Simulation summary

PBEsol ΔSCF on r2SCAN+rVV10 geometries run on OH-terminated AlN(0001) with H₂O replacing OH on one in four of the top Al atoms (remark: its lab check passed, but had no case like this; the slab has an unscreened polarization field; the surface is metastable, as it has a lower form; its calibration, in a metal, may not carry over) finished: Al 2p3/2 binding energy (interior line, about 5 Å deep, referenced to the vacuum level, calibrated to one measured line) = 78.33 eV
PBEsol ΔSCF on r2SCAN+rVV10 geometries run on a-Al₂O₃ functionalized with OH at 7.2 groups/nm², surface Al atom (bonded to 4 O, and to F of the adsorbate; 1.4 Å below the adsorbate-free surface's top heavy atom) beside reacted MoF6 (split into F5MoO (with O from the slab, with no bond to the surface) and F (on Al)), at a coverage of 0.90/nm² (remark: its lab check passed, but had no case like this; one small patch, and a learned potential made the glass; the surface is metastable, as it has a lower form; includes a rearrangement of the slab; its calibration, in a metal, may not carry over; other products may be lower) finished: Al 2p3/2 XPS binding energy referred to the vacuum level of the surface before adsorption and calibrated to a single measured peak = 79.29 eV
PBEsol ΔSCF on r2SCAN+rVV10 geometries run on bare (110) face of RuAl, surface Al atom (bonded to 6 Ru and 4 Al, and to Cl of the adsorbate; level with the adsorbate-free surface's top heavy atom) beside reacted SiH2Cl2 (split into ClSi (on Ru), 2 × H (on Ru) and Cl (on Al and Ru)), at a coverage of 1.00/nm² (remark: its lab check passed, but had no case like this; its calibration, in a metal, may not carry over; other products may be lower) finished: BE(Al 2p3/2) relative to the Fermi edge with single-line experimental calibration = 72.64 eV
PBEsol ΔSCF on r2SCAN+rVV10 geometries run on bare (110) face of NiAl, surface Al atom (bonded to 6 Ni and 3 Al, and to N of the adsorbate; 0.2 Å above the adsorbate-free surface's top heavy atom) beside intact adsorbed SiH2(NMe2)2, at a coverage of 1.08/nm² (remark: its lab check passed, but had no case like this; its calibration, in a metal, may not carry over) finished: BE(Al 2p3/2) relative to the Fermi edge with single-line experimental calibration = 72.86 eV